DFT results

Crystal & Symmetry & Case & Theory & Remark & Result \\
\hline
an isolated pair of neutral N and Pb atoms & - & lowest electronic state found & scalar-relativistic r2SCAN & - & energy of the next electron configuration found above the lowest at 0.9 Å separation 0.20 eV; energy of the next electron configuration found above the lowest at 1 Å separation 0.45 eV; energy of the next electron configuration found above the lowest at 1.8 Å separation 0.48 eV; energy of the next electron configuration found above the lowest at 2 Å separation 0.08 eV \\
polar Pca2₁ ZrO₂ containing Lu on 6.25% of cation sites together with compensating O-site vacancies on 1.56% of O sites & - & at zero stress, one Zr₃₀Lu₂O₆₃ SQS realization, spatially uniform switching, roles of polar and spacer layers exchanged & DFT (LDA) & the same calculation in r2SCAN+rVV10 missed its lab check; real films switch at far lower fields & theoretical intrinsic coercivity from the steepest slope of the polarization-reversal path, forward 10.0 MV/cm; intrinsic coercive field from max. dE/dP along the path, backward switching 7.8 MV/cm \\
dissociative electron attachment to gas-phase TeI₄ yielding TeI₃⁻ + I & - & - & CCSD(T)//ωB97X-D3(BJ) & not checked against measurements & thermochemical threshold E_th(0 K) -2.77 eV \\
α-Al2O3 & R-3c & interstitial Fe, charge +1, spin 3/2, about Ci symmetry, nucleus: Al with 6 O at 1.84 to 2.03 Å and 1 Fe at 2.19 Å, 2.19 Å from the atom with the most spin, mean of 2 alike & PBEsol on HSE06 geometries & the isotropic part lacks core polarization & a_iso(²⁷Al) -22.6 MHz; ²⁷Al anisotropic hyperfine constant b (A∥ = a + 2b) 0.89 MHz \\
pre-reactive complex in the gas-phase reaction of MoCl₄ with HN(CH₃)₂ forming Mo(N(CH₃)₂)Cl₃ and HCl & - & on the triplet surface & ωB97X-D3(BJ) & - & ΔS with respect to the free reactants at 298 K and 1 bar -170.2 J/(mol K); net charge of the first reactant fragment from Hirshfeld population analysis -0.20 e; net unpaired spin population on the atoms from the first reactant 1.96 \\
Ge-doped 4H-SiC (P6₃mc, 3.0×10²¹ cm⁻³, 6.25% of Si sites substituted) & - & periodic array of neutral dopants, site beside 4 C (hexagonal), at the undoped r2SCAN lattice, site symmetry 3m & DFT-r2SCAN & not checked against measurements; another form is close in energy, and other methods may prefer it & c-axis lattice strain upon cell relaxation 0.313 %; lattice strain ε_⊥c for an unconstrained cell 0.313 %; linear lattice strain per unit dopant concentration 1.03 Å3; calculated E_g(strained) − E_g(unstrained) for the dopant-induced lattice strain alone 0.001 eV \\
O at an interstitial site in amorphous In-Ga oxide (In:Ga = 1:5 at. ratio) & - & at a site where it rests at charge 0 as a peroxide ion, with O bonded to Ga at 1.97 Å, Ga at 2.01 Å, and O bonded to Ga at 1.95 Å, In at 2.23 Å, Fermi level at the conduction band minimum, against ½O2 & DFT-r2SCAN & a learned potential made the glass; not checked against measurements, and a related check on crystals missed; one site in one model & energy of formation for charge state 0 0.74 eV; energy of formation for charge state -2 -1.04 eV \\
surface reaction SiHF₃* → SiHF₂* + F* on the Si-terminated MnP-type RhSi(011) surface (axes b < a < c) & - & - & RPBE//rev-vdW-DF2 & not checked against measurements & energy of reaction with all species adsorbed separately -0.84 eV \\
reaction Al(acac)(CH3)* → Al(acac)* + CH3* on Rh(111) & - & acac: acetylacetonate & optB88-vdW//rev-vdW-DF2 & this method puts whole depositions too far uphill & energy of reaction with all species adsorbed separately 0.37 eV \\
In-Ga-Zn oxide (amorphous, 5:1:6 metal atomic ratio) & - & H atom (of a hydroxyl; nearest O at 0.975 and 2.18 Å; its O has Zn at 1.99 Å (which has 4 O), In at 2.28 Å (6 O), In at 2.38 Å (4 O)) at interstitial H (charge -1; as a hydroxyl; nearest metals Zn at 2.4 Å, In at 2.6 Å, In at 2.8 Å, In at 2.9 Å and In at 3.1 Å) & LAK on r2SCAN geometries & such values missed their lab check, which had only other elements; a learned potential made the glass; metals trap two of the electrons, and in HSE06 such forms are almost never as stable as charge +1; includes a lasting rearrangement of the glass & nuclear quadrupole coupling constant C_Q of ²H 0.270 MHz; EFG asymmetry parameter η 0.06 \\
zero-bias MIM junction of FE Hf₀.₅Zr₀.₅O₂(001) (Pca2_1) with Au(111) on both sides & - & 8 cation planes thick, ordered alloy, fcc Au strained to fit the film, abrupt single-domain model, polarization counted from cubic fluorite, at the interface that the polarization points away from & r2SCAN+rVV10 & not checked against measurements; an electrode reconstructed; the film reconstructed here & interfacial separation (outermost film cations to first electrode plane) 3.29 Å; electrode rumpling (first atomic layer) 0.10 Å; net charge of the nearer electrode half by Bader partitioning, normalised to interface area 1.79 e/nm²; avg. Bader charge, outermost film O -1.21 e; signed distance from the film's outermost cation plane to its outermost oxygen atom (outward positive) 1.23 Å \\
inward migration of carbon at the Al/Co-terminated (110) surface of CoAl & - & C at 1.5 at./nm², from its strongest binding site on the surface to its strongest within 2.15 Å below it & rev-vdW-DF2 & not checked against measurements & overall ΔE‡ (no ZPE correction) 1.24 eV; ZPE correction to E_a -0.02 eV; frequency prefactor evaluated at 300 °C 7.1e+12 s⁻¹ \\
gaseous CH2CHCF2 & - & - & ωB97M-V//ωB97X-D3(BJ) & not checked against measurements & adiabatic ionization energy 7.64 eV \\
gas-phase reaction [AlBr3]2 → 2 AlBr3 & - & - & r2SCAN-D4//PBE0-D3(BJ) & - & ΔH_diss(298 K) 114.0 kJ/mol \\
reaction MoCl₅* + Al* → MoCl₄* + AlCl* on the Mo(110) surface & - & - & rev-vdW-DF2 & this method puts whole depositions too far uphill & energy of reaction with all species adsorbed separately -1.00 eV \\
Br₂ adsorbate on non-crystalline HfO₂ with an areal density of 6.7 OH groups per nm² & - & undissociated, 0.84 molecules/nm² & r2SCAN+rVV10 & one small patch, and a learned potential made the glass & E_def,surf 0.15 eV; adsorbate preparation energy 0.08 eV; E_int between the deformed adsorbate and surface -1.07 eV; change in nonlocal dispersion energy on adsorption -0.32 eV; zero-point vibrational energy difference upon adsorption 0.02 eV; highest harmonic vibrational frequency of the adsorbate 247 1/cm \\
gas-phase reaction W(NtBu)2(NMe2)2 + SiH4 → W(NtBu)2H(NMe2) + SiH3(NMe2) & - & - & transition-state theory on ωB97M-V//PBE0-D3(BJ) & not checked against measurements; a lower saddle may have been missed & log10 of the pseudo-first-order rate constant in s⁻¹ at 100 Pa of co-reactant and 200 °C -5.1; log10 of the pseudo-first-order rate constant in s⁻¹ at 100 Pa of co-reactant and 300 °C -4.0; log10 of the pseudo-first-order rate constant in s⁻¹ at 100 Pa of co-reactant and 400 °C -3.2 \\
the reaction Hf(CH3)2* → Hf(CH2)(CH3)* + H* on Hf/N-terminated HfN(100) & - & - & optB88-vdW//rev-vdW-DF2 & the same calculation in rev-vdW-DF2 missed its lab check; the program warned about an electronic state; the barrier may be too low, as DFT didn't follow the whole path & intrinsic activation energy of the surface step, from the adsorbed reactant 0.75 eV \\
otherwise clean Ge(001)-2×1, with one C atom as the first atom's partner in its dimer & - & reaction Cl* + H* → HCl(g) (recombinative desorption) at neighbouring atoms of two dimers in one row (Ge-Cl and Ge-H), 2.56 nm² cell & transition-state theory on r2SCAN+rVV10 & this method missed its lab check on barriers & log10(k/s⁻¹) at 300 °C -1.0; log10(k/s⁻¹) at 400 °C 1.1; log10(k/s⁻¹) at 500 °C 2.7 \\
elemental silicon-I & - & Naᵢ, defect charge +1, carrier-phonon scattering not included & PBEsol (partly with r2SCAN force constants) + T-matrix and Boltzmann transport & the same calculation in r2SCAN missed its lab check on dopants that give free carriers & κ_L at room temperature with 1 × 10¹⁷ defects/cm³ 131 W/mK; phononic thermal conductivity at room temperature with 1 × 10¹⁸ defects per cubic centimeter 131 W/mK; phonon contribution to the thermal conductivity at room temperature with 1 × 10¹⁹ defects per cm³ 125 W/mK; lattice heat conductivity for 1 × 10²⁰ defects per cubic centimetre at room temperature 94.6 W/mK; κ_ph (T = 300 K, n_def = 1 × 10²¹ cm⁻³) 49.2 W/mK \\
atomic Si adsorbed on Si-terminated Mo3Si(110) & - & - & RPBE//rev-vdW-DF2 & the same calculation in rev-vdW-DF2 missed its lab check & formation energy referenced to gas-phase SiH₄ and H₂ -0.30 eV \\
clean Co(0001) & - & reaction Ru(tmm)(CO)3 → C7H5O3Ru* + H* (by C-H scission; Ru(tmm)(CO)3 = tricarbonyl(trimethylenemethane)ruthenium) at a full inhibitor layer of acetylacetone (enol) (bound by Hacac → C5H7O2* + ½ H2; 2.7 per nm²), surface cell area 1.47 nm² & rev-vdW-DF2//r2SCAN+rVV10 & not checked against measurements; the inhibitors move aside, over an unknown barrier & energy change of reaction from isolated reactants to adsorbed products 0.94 eV \\
zinc-blende Si₀.₅Ge₀.₅ & #216 & Ga_Si-Hᵢ, an ordered alloy, charge 0, Cs symmetry, local vibrational mode: the 2nd highest of 4 found about its light atoms, in a phonon gap & DFT-r2SCAN & less sure, as it changed much in a smaller cell & angle between ⟨111⟩ and the displacement of the defect H atom 23 degrees \\
S + Ta system (two neutral atoms in free space) & - & most stable electronic state found & scalar-relativistic r2SCAN & - & highest occupied one-electron energy level at an internuclear separation of 0.6 Å -3.79 eV; highest occupied one-electron energy level at an internuclear separation of 0.7 Å -3.82 eV; highest occupied one-electron energy level at an internuclear separation of 0.8 Å -3.96 eV; highest occupied one-electron energy level at an internuclear separation of 0.9 Å -4.19 eV; highest occupied one-electron energy level at an internuclear separation of 1 Å -4.10 eV; highest occupied one-electron energy level at an internuclear separation of 1.1 Å -3.66 eV \\